## AgHg2InSe4 in I-42m, -3% biaxial strain in the (001) plane, other dimensions held
DFT-r2SCAN results
mean nearest-neighbour distance: 2.586 angstrom
distance from silver to the closest atom in its first coordination shell: 2.581 angstrom
distance from Ag to its farthest first-shell neighbor: 2.581 angstrom

## SbTeZn in Pmn21
DFT-PBEsol results
longitudinal sound velocity v_l (polycrystalline): 3.300 km/s
transverse sound velocity v_t of the polycrystalline aggregate: 1.547 km/s
θ_D from elastic constants: 176.0 K

## K5NaO2Po in P4/mmm
PET-MAD-S 1.6 (machine-learned potential) results
B_0: 20 GPa

## Mo-Rh-Al compound Mo3RhAl4 in Cmmm, on the lattice of Ru3RhAl4
DFT (LDA) results
D(E) averaged from about 0.2 eV below to about 0.2 eV above E_F: 0.672 states/eV per atom

## Ag-Cu compound Ag5Cu3 in P4/mmm, -1.5% uniaxial strain along [110]
DFT-r2SCAN results
cell length a: 2.847 angstrom
unit cell dimension c: 14.88 angstrom
calculated density: 10.06 g/cc
mean nearest-neighbour distance: 2.658 angstrom
distance from silver to the closest atom in its first coordination shell: 2.687 angstrom
distance from Ag to its farthest first-shell neighbor: 3.210 angstrom

## hafnium zirconium titanium nitride (Hf2ZrTi3N6) in C2/m, at 9 GPa
DFT-r2SCAN results
distance from N to its farthest first-shell neighbor: 2.236 angstrom
volume change: -3.054 %

## Co-Pt compound CoPt8 in I4/mmm, at 15 GPa
DFT (LDA) results
D(E) averaged from about 0.2 eV below to about 0.2 eV above E_F: 1.399 states/eV per atom
electron spin polarization in an energy window around E_F: -33.22 %
max. atomic spin moment m_s: 1.934 μB

## La-Sn compound La3Sn in I4/mmm
DFT-PBEsol results
D(E) averaged from about 0.2 eV below to about 0.2 eV above E_F: 1.266 states/eV per atom
Fermi velocity averaged over the Fermi surface: 3.738 10⁵ m/s
G_H: 24.66 GPa
aggregate Young's modulus Y (VRH): 62.93 GPa
C11: 71.55 GPa
C12: 51.27 GPa

## silver magnesium indium sulfide (AgMgInS3) in Cm
DFT-r2SCAN results
CBM effective mass: 0.21 mₑ

## C2GeSi in P-6m2, +1% uniaxial strain along [1-100]
rev-vdW-DF2 results
E(ε) − E(0): 1.936 meV atom⁻¹
σ_uniaxial (tensile > 0): 4.153 GPa

## Al3BN2As2 in Cm
DFT-r2SCAN results
volume per atom: 14 Å³/atom

## Nb-Pt-Cu-Ni compound Nb6Pt3CuNi2 in C2/m
DFT (LDA) results
D(E) averaged from about 0.4 eV below to about 0.4 eV above E_F: 0.712 states/eV per atom

## Cu2CaGeTe4 in I-42m, -2.4% biaxial strain in the (100) plane
r²SCAN+D3(BJ)-ATM+SOC results
E(ε) − E(0): 3.665 meV atom⁻¹
average in-plane normal stress (+ tensile, − compressive): -0.823 GPa

## cadmium tin lead antimonide (Cd2SnPbSb4) in I-4
DFT-PBEsol results
D(E) averaged from about 0.4 eV below to about 0.4 eV above E_F: 0.148 states/eV per atom
frequency of the highest optical mode at Γ in the computed cell: 172.7 cm^-1
alloy formation enthalpy from the I-42d parent compounds CdSnSb2 and CdPbSb2: 0.179 meV atom⁻¹

## KLi2F3 in Immm
DFT-PBEsol results
lowest zone-center optical phonon frequency (negative if imaginary): 126.3 cm^-1
orientationally averaged electronic relative permittivity ε_r,∞: 2.074
κ_l,avg (300 K): 3.128 W/(m·K)
isotopically pure lattice thermal conductivity κ_pure at 300 K, averaged over x, y and z: 3.141 W/(m·K)
orientationally averaged refractive index in the long-wavelength limit: 1.440

## MgGa2GeN4 in I-42m
MGGAC results
calculated lowest direct band-gap energy E_dir: 2.959 eV